DFT results

According to r2SCAN+rVV10 with HSE06 band edges, the point defect F_O in O1-nickel dioxide [P-3m1] (in equilibrium with the phases into which the crystal would decompose) has a formation energy with Fermi level at valence band top (charge +1) of -0.33 eV, a formation energy with Fermi level at valence band top (charge 0) of 1.14 eV and a formation energy with Fermi level at valence band top (charge -1) of 3.04 eV.

At the DFT (r2SCAN) level, Lu3Cu4Si4(001) surface [Immm] (outermost layer Lu, subsurface 2 Cu) shows a work function of 2.94 eV.

At the r2SCAN+rVV10 level, CdInPS(11-20) surface [R3m] (outermost layer CdInPS, subsurface CdInPS) shows an outer atoms move out from slab middle (Cd) of -0.44 Å, an outer atoms move out from slab middle (In) of -0.46 Å, an outer atoms move out from slab middle (P) of 0.30 Å and an outer atoms move out from slab middle (S) of 0.07 Å.

According to DFT (r2SCAN), SrCa2YS4(001) surface [P2/m] (outermost layer a half layer of SrCa, subsurface 2 S) has a work function of 2.95 eV.

At the DFT (r2SCAN) level, a random substitutional alloy of BaSn0.25Nb0.75O3 [Pm-3m] shows an energy of formation of -2.93 eV/atom.

At the DFT (r2SCAN) level, thortveitite-type indium germanate(010) surface [C2/m] (outermost layer In, subsurface 2 O) shows a surface energy of 1.24 J/m2.

According to r2SCAN with HSE06 band edges, the point defect Va_O in orthorhombic perovskite lanthanum gallate (site 8d at 0.23 0.54 0.73) (remark: further charges may be stable) has a unpaired electrons (charge +2) of 0.00, a unpaired electrons (charge +1) of 1, a unpaired electrons (charge 0) of 0.00 and a unpaired electrons (charge -2) of 0.00.

At the r2SCAN+U level, a random substitutional alloy of Sr3V0.5Mn1.5O7 [I4/mmm] shows an energy of formation of -2.75 eV/atom.

At the r2SCAN+rVV10 with HSE06 band edges level, the point defect Sb_O in anti-Ruddlesden-Popper Ca4Sb2O (remark: further charges may be stable) shows a unpaired electrons (charge +3) of 0.00, a unpaired electrons (charge +2) of 1 and a unpaired electrons (charge -1) of 0.00.

At the hybrid DFT (HSE06) level, the (100) surface of TiSi2O6 [C2/c] (ending in O over Ti, from the bulk band edges) shows an electron affinity of 4.00 eV.

According to r2SCAN with HSE06 band edges, the point defect Va_Tb in Tb3CuSnS7 [P63] (remark: 4f levels left out) has a transition level above valence band (-2/-3) of 1.23 eV and a transition level below conduction band (-2/-3) of 1.33 eV.

According to r2SCAN+rVV10, the (130) surface of Sr2CdAs2 [Cmc21] (ending in Sr over Cd, from the bulk band edges) has an ionization energy of 3.22 eV.

At the r2SCAN+rVV10 with HSE06 band edges level, the point defect Zr_Y in Y2MgSe4 spinel (remark: further charges may be stable) shows a zero phonon line (hole capture at charge 0) of 1.72 eV, a relaxation energy (hole capture at charge 0) of 0.30 eV, a mean phonon energy (hole capture at charge 0) of 28 meV, a lower bound on the Huang Rhys factor (hole capture at charge 0) of 10.9, a classical barrier to nonradiative capture (hole capture at charge 0) of 1.68 eV and an emission peak if radiative (hole capture at charge 0) of 1.42 eV.

At the r2SCAN with HSE06 band edges level, the point defect H_i in CaAlO(BO3) [Ccc2] (in the growth that favours it most) shows a formation energy with Fermi level at valence band top (charge +1) of -1.97 eV, a formation energy with Fermi level at valence band top (charge 0) of 3.36 eV and a formation energy with Fermi level at valence band top (charge -1) of 6.79 eV.

At the DFT (r2SCAN) level, a self-trapped hole (STH) in LiBa2ReN4 [P21/m] shows a trapping energy of 0.25 eV, a level above valence band of 0.61 eV and a distortion energy of 0.36 eV.

According to DFT (r2SCAN), the (010) surface of orthorhombic CaTiO3 [Pnma] (ending in O over Ti, from the bulk band edges) has an ionization energy of 6.98 eV.

At the DFT (r2SCAN) level, La2RhCuZn4(010) surface [Amm2] (outermost layer La2RhCuZn4, subsurface La2RhCuZn4) shows a work function of 3.34 eV.

At the hybrid DFT (HSE06) level, the point defect Va_O in BiSc(BO3)2 [R-3] (remark: further charges may be stable) shows a transition level above valence band (+2/0) of 3.34 eV and a transition level below conduction band (+2/0) of 1.78 eV.

At the DFT (r2SCAN) level, Ba3SrBiO6(11-20) surface [R-3] (outermost layer Ba2O, subsurface O) shows an outer atoms move out from slab middle (O) of -0.18 Å and an outer atoms move out from slab middle (Ba) of -0.23 Å.

According to DFT (r2SCAN), ErAgPb(11-21) surface [P-62m] (outermost layer AgPb, subsurface Er and, on the other side, outermost layer 2 Pb, subsurface 2 Er) has a mean surface energy of 0.97 J/m² and a mean tensile surface stress averaged over directions of 0.7 N/m.

At the DFT (r2SCAN) level, LuB2C2(100) surface [P4/mbm] (outermost layer Lu, subsurface B) shows a work function of 3.11 eV.

According to DFT (r2SCAN), antiperovskite Ca3SnO(110) surface [Pm-3m] (outermost layer a half layer of Ca, subsurface CaSnO) (remark: The ionisation energy lies outside the usual range, so it may be wrong) has a calculated gap at face of 0.14 eV.

At the DD-RSH-CAM level, the point defect Va_N in C12H10CdN2O8 [P2/c] shows a transition level above valence band (+1/0) of 2.92 eV, a transition level below conduction band (+1/0) of 2.33 eV, a transition level above valence band (0/-1) of 4.20 eV and a transition level below conduction band (0/-1) of 1.05 eV.

According to DFT (r2SCAN), Si as a dilute alloying solute in V5Se4 [C2/m] (remark: it replaces Se) has a heat of solution at saturation of 2.26 eV, a change of volume of -3.5 Å³ per solute atom and a solute moment of 0.1 μB.

At the DFT (r2SCAN) level, the (111) surface of L12 MnNi3 [Pm-3m] (ending in MnNi3 over MnNi3) shows a tensile surface stress averaged over directions of 1.3 N/m.

According to r2SCAN+rVV10 with HSE06 band edges, the point defect Va_Se in CdGaSbSe [R3m] (in the growth that favours it most) has a formation energy with Fermi level at valence band top (charge +2) of 1.47 eV, a formation energy with Fermi level at valence band top (charge +1) of 1.81 eV, a formation energy with Fermi level at valence band top (charge 0) of 1.38 eV, a formation energy with Fermi level at valence band top (charge -1) of 2.32 eV and a formation energy with Fermi level at valence band top (charge -2) of 3.28 eV.

At the PBE0 level, a Si_Zn-H_i pair in wurtzite zinc oxide [P63mc] shows a transition level above valence band (+3/+1) of 2.65 eV.

According to DFT (r2SCAN), TiCuGe(210) surface [Pnma] (outermost layer Ge, subsurface Ti) has an outer atoms move out from slab middle (Ge) of 0.04 Å.

At the r2SCAN+rVV10 level, alpha-tin selenide [Pnma] shows a nearest neighbours (Sn–Se) of 2.76 Å.

According to DFT (r2SCAN), CeNiAl4(001) surface [Cmcm] (outermost layer a half layer of Al, subsurface Al and CeNiAl) has a moment within spheres of topmost atoms (Ce) of 0.94 μB.

At the r2SCAN+rVV10 level, AgAsSe3F6 [C2/m] shows a layer thickness between outermost nuclei of 7.68 Å, a layer spacing in the crystal of 7.64 Å and a shortest contact between layers of 2.76 Å.

According to r2SCAN+rVV10, Pb3SnTe4 [Pm-3m] has a nearest neighbours (Pb–Te) of 3.23 Å and a nearest neighbours (Sn–Te) of 3.23 Å.